Calculated properties

[HSE06] CaKSb (P4/nmm): calculated band gap = 2.13 eV
[HSE06] L21 Co2GaMn, +1.5% [111] uniaxial strain: density of states within about 0.2 eV of the Fermi level = 0.266 states/eV per atom, spin polarisation near the Fermi level = -6.31 %, largest spin moment on one atom = 4.014 μB [measured: unstrained Co2GaMn (L21, Fm-3m): ordered moment = 3 μB (for Mn)]
[vdW-DF-cx] N2S6V (R3): density of states within about 0.2 eV of the Fermi level = 0.408 states/eV per atom
[PBEsol] TaV (P4/nmm), 2 + 2 superlattice: density of states within about 0.4 eV of the Fermi level = 1.437 states/eV per atom, Drude plasma energy (mean over directions) = 7.307 eV, Drude plasma energy (in the basal plane) = 7.405 eV, Drude plasma energy (along c) = 7.107 eV, resistivity times mean free path, ρλ (mean over directions) = 4.421 10⁻¹⁶ Ω m², resistivity times mean free path, ρλ (in the basal plane) = 4.284 10⁻¹⁶ Ω m²
[PBEsol] HgMgS2 (I4_1/amd): formation energy = -0.74 eV per atom
[HSE12] VW2Zr (P4/mmm): volume = 16.5 Å³ per atom
[PET-MAD-S 1.6 (machine-learned potential)] GaPtRhZn (Pmmm): formation energy = -0.66 eV per atom
[LDA] CuIn (P6_3/mmc), at p = 20 GPa: density of states within about 0.2 eV of the Fermi level = 0.399 states/eV per atom, mean Fermi velocity = 10.82 10⁵ m/s
[PBEsol] Al2AsGa3Sb4 (Imm2) (remark: doubtful: the gap is so narrow that the bands may be inverted): mean electron effective mass = 0.03 electron masses
[r2SCAN] wurtzite ZnS (P63mc) (remark: doubtful: two programs disagree under PBEsol): lattice thermal conductivity across the c axis at 300 K = 37.01 W/(m K) [measured: ZnS (wurtzite, P63mc): thermal conductivity = 27 W/(m K) (in the basal plane)]
[r2SCAN] barium digermanate (BaGe2O5) (C2/c): formation energy = -2.16 eV per atom
[PET-MAD-S 1.6 (machine-learned potential)] Cd3ZnSe3Te (Pm), -0.8% biaxial strain in the (010) plane: lowest optical phonon at the zone centre (negative if imaginary) = 34.48 cm⁻¹